Calculated properties

[r2SCAN+SOC] rhombohedral Al7La3Mg2 [#166]: near-Fermi-level density of states (DOS, window half-width ≈ 0.4 eV) = 0.407 states/eV per atom
[r2SCAN+SOC] rhombohedral AlMo4W2Ti [#166]: near-Fermi-level density of states (DOS, window half-width ≈ 0.4 eV) = 0.753 states/eV per atom
[HSE06] hexagonal AlFe3Y2 [#194], neutral antisite yttrium on the iron sublattice (YFe), periodic cell with 36 atoms (remark: doubtful: the cells may be in different spin or electronic states, so their differences needn't come from the stated change): near-Fermi-level density of states (DOS, window half-width ≈ 0.4 eV) = 0.533 states/eV per atom, spin polarization near the Fermi level = -21.05 %, net spin magnetic moment per cell = 34.93 μB, largest local magnetic moment (spin contribution) = 2.850 μB
[r2SCAN] Ta2Nb2V3C7 [R-3m]: near-Fermi-level density of states (DOS, window half-width ≈ 0.4 eV) = 0.454 states/eV per atom
[r2SCAN+SOC] monoclinic InZn2Rh8Sc4Ge [#12]: near-Fermi-level density of states (DOS, window half-width ≈ 0.4 eV) = 0.245 states/eV per atom
[r2SCAN+SOC] orthorhombic PdPtTi2 [#65], cadmium-for-palladium substitution (CdPd), 1/8 substitution: near-Fermi-level density of states (DOS, window half-width ≈ 0.4 eV) = 1.049 states/eV per atom
[PBEsol] trigonal Al3Pt2 [#164], scandium-for-platinum substitution (ScPt), 1/18 substitution: near-Fermi-level density of states (DOS, window half-width ≈ 0.4 eV) = 0.239 states/eV per atom
[HSE03] Zr2S3 [P-31c], Ti substituting for Zr (site 2 of 3), 1 in 16: near-Fermi-level density of states (DOS, window half-width ≈ 0.4 eV) = 0.360 states/eV per atom
[r2SCAN] monoclinic SnGaY2Ge [#11], neutral gallium monovacancy (VGa), periodic cell with 30 atoms: near-Fermi-level density of states (DOS, window half-width ≈ 0.4 eV) = 0.479 states/eV per atom
[MGGAC] tetragonal Ni3Pd4VGe4 [#115], aluminum-for-nickel substitution (Al_Ni) (site 3 of 3), 1/12 substitution: near-Fermi-level density of states (DOS, window half-width ≈ 0.4 eV) = 0.455 states/eV per atom, spin polarization near the Fermi level = -12.06 %, largest local magnetic moment (spin contribution) = 1.981 μB
[PBEsol] trigonal CoMgK2H6 [#147], neutral interstitial lithium atom (Li_i), periodic cell with 30 atoms: near-Fermi-level density of states (DOS, window half-width ≈ 0.4 eV) = 0.258 states/eV per atom
[HSE06] tetragonal RuLaAsO [#129], zirconium-for-lanthanum substitution (ZrLa), doped with 12.5% zirconium: near-Fermi-level density of states (DOS, window half-width ≈ 0.4 eV) = 0.159 states/eV per atom
[r2SCAN] orthorhombic SnSb3 [#25], bismuth-for-antimony substitution (BiSb) (next to 2 Sb and 4 Sn), 1/24 substitution (remark: doubtful: the cells may differ in a second way, such as a distortion that only some of them made, so their differences needn't come from the stated change): near-Fermi-level density of states (DOS, window half-width ≈ 0.4 eV) = 0.441 states/eV per atom
[HSE03] Mg4Pd2GaAl [P-6m2], In substituting for Pd (next to 3 Al and 8 Mg), 1 in 8 (remark: doubtful): near-Fermi-level density of states (DOS, window half-width ≈ 0.4 eV) = 0.223 states/eV per atom
[PBEsol] Ta4Al5 [I4/mmm]: near-Fermi-level density of states (DOS, window half-width ≈ 0.4 eV) = 0.427 states/eV per atom
[LDA] Hf4Cr2CN5 [P-3m1]: near-Fermi-level density of states (DOS, window half-width ≈ 0.4 eV) = 0.357 states/eV per atom, spin polarization near the Fermi level = 11.34 %, largest local magnetic moment (spin contribution) = 2.141 μB